Calculated properties

Compound  Space group  System  Theory  Remark  Result
hexagonal La-Cu-Al compound La2CuAl3  No. 194  neutral Al vacancy defect (Vac_Al), 36-atom cell  SG4  -  N(E) within ~0.4 eV of EF 0.624 states/eV per atom
MoPtNi2  I4/mmm  neutral Pt vacancy, 32-atom cell, from the pure elements  r2SCAN  -  defect formation enthalpy ΔHf 2.42 eV
rhombohedral tin mercury selenide (SnHgSe2)  No. 160  two-dimensional crystal, 2 layers  GLLB-SC  -  calculated min. direct gap 0.315 eV
orthorhombic lead scandium tantalum oxide (Pb2ScTaO6)  No. 25  Cl-on-O substitution (Cl_O) (site 3 of 5), 16.7% Cl  r2SCAN  -  cell spin magnetic moment 0.906 Bohr magnetons; maximum site-projected spin moment 0.163 Bohr magnetons
monoclinic ordered In0.4Ga0.6P0.4As0.6  No. 8  Zn-on-In substitution (Zn_In) (next to 3 As and 1 P), 1 in 6  PBEsol+D3(BJ)  doubtful: it includes the strain energy of another functional's geometry  ΔE_sub 0.36 eV
Hf5TaC6  -  (010) film, about 15 Å thick ({110} on the underlying cubic axes), with B for the outermost C  HISS  -  calculated band gap 0.00 eV
SrAcFeO4  I4mm  neutral Fe vacancy, 35-atom cell  PBEsol  -  N(E) within ~0.4 eV of EF 0.311 states/eV per atom; spin polarization near the Fermi level -53.21 %; cell spin magnetic moment 11 Bohr magnetons; maximum site-projected spin moment 2.196 Bohr magnetons
Sr4Pt2Cd6Al5Ga3  Fmm2  -  r2SCAN+SOC  doubtful: it includes the strain energy of another functional's geometry  energy of mixing ΔE_mix (reference states: Sr2PtCd3Ga4 and Sr2PtCd3Al4, both in space group P-4m2) -4.299 meV atom⁻¹
BaZnO2  Pnma  (100) surface, 6.0 Å film  HSE06  -  surface formation energy 0.78 J/m²
trigonal La-Ir-Pt-Sn compound La3Ir2PtSn3  No. 157  Ga-on-Sn substitution (Ga_Sn), 1 in 9  r2SCAN+SOC  -  N(E) within ~0.4 eV of EF 0.490 states/eV per atom
tetragonal Ta-Fe-Pd compound TaFePd14  No. 123  -  r2SCAN+rVV10  -  N(E) within ~0.4 eV of EF 0.889 states/eV per atom; spin polarization near the Fermi level -14.56 %; maximum site-projected spin moment 3.605 Bohr magnetons
orthorhombic ordered CsAuI1.75Br1.25  No. 35  -  r2SCAN  doubtful: the cells may differ in a second way, such as a distortion that only some of them made, so their differences needn't come from the stated change  calculated band gap 0.44 eV
orthorhombic La2OSe2  No. 72  Te-on-Se substitution (Te_Se), 1 in 12  HSE06  -  calculated maximum bandgap in the neighbourhood of the Fermi energy 1.352 eV; calculated HOMO-LUMO energy gap ΔEHL 1.352 eV
tetragonal Rh-Pt-Cu compound RhPtCu4  No. 123  -  r2SCAN  -  formation energy -0.03 eV per atom
rhombohedral sodium silver thallium chloride (Na2AgTlCl6)  No. 146  Pb-on-Tl substitution (Pb_Tl), 1 in 4  r2SCAN  doubtful: the moment doesn't fit the electron count, so bands are partly filled on this k-mesh  calculated maximum bandgap in the neighbourhood of the Fermi energy 2.353 eV; calculated HOMO-LUMO energy gap ΔEHL 0.000 eV
tetragonal cobalt lead silicide (Co11Pb3Si2)  No. 123  -  LDA  -  K0 194 GPa
trigonal ordered Zr0.25Ti0.75Zn2  No. 156  neutral Ti vacancy defect (Vac_Ti) (next to 4 Ti and 12 Zn), 36-atom cell  PBEsol  -  N(E) within ~0.4 eV of EF 0.727 states/eV per atom; spin polarization near the Fermi level -10.18 %; cell spin magnetic moment 11.18 Bohr magnetons; maximum site-projected spin moment 1.138 Bohr magnetons
tetragonal Ca-Zn-In compound Ca4Zn3In  No. 139  neutral Zn vacancy defect (Vac_Zn) (site 2 of 2), 32-atom cell, from the pure elements  r2SCAN  -  defect formation enthalpy ΔHf 0.87 eV
(10-11)-oriented rhombohedral Sc-Pt-Ga compound ScPt3Ga3 surface  No. 148  11.0 Å film  MACE-MPA-0 (machine-learned potential)  -  surface formation energy 1.08 J/m²
tetragonal Cs4KCuO2Se  No. 123  I-on-Se substitution (I_Se), 1 in 4  SevenNet-0 (machine-learned potential)  -  ΔE_sub -0.68 eV
orthorhombic Ni-Au-Cu compound NiAu5Cu6  No. 65  -  r2SCAN  -  a 3.905 Å; lattice parameter b 11.76 Å; lattice parameter c 7.288 Å
VCo3  Pm-3m  (111) surface, 4.0 Å film  r2SCAN  doubtful  N(E) within ~0.2 eV of EF 0.544 states/eV per atom; spin polarization near the Fermi level -44.70 %; maximum site-projected spin moment 1.928 Bohr magnetons
monoclinic Os-Pd compound Os3Pd4  No. 12  -  r2SCAN  -  mean Os–neighbor distance (12 nearest neighbors) 2.715 Å
rhombohedral Ti-Ru compound Ti4Ru  No. 166  -  PET-MAD-S 1.6 (machine-learned potential)  -  average volume per atom 16.1 Å³/atom